Computed values

Mo3Co2N (space group P4132), (110) surface, ending in half a plane of Mo2N2 over Mo | r²SCAN | isotropic part of the surface stress tensor (positive for tension) 1.0 N/m
zincblende GaAs, Ga antisite on the As site adjacent to N on the As site | HSE06 (remark: at or just beyond a band edge in HSE06) | (+2/+1) double donor level above the valence band -0.07 eV | (+2/+1) double donor level below the conduction band 1.42 eV
C15 CaNi2, (100) facet, terminated by 2 Ni, with Ca beneath | r²SCAN | work function Φ 3.7 eV
Mg2GeO4 (space group Fd-3m), Mg vacancy | r2SCAN with HSE06 band edges (remark: further charges may be stable) | emission linewidth at 300 K for electron capture by the -1 charge state 0.71 eV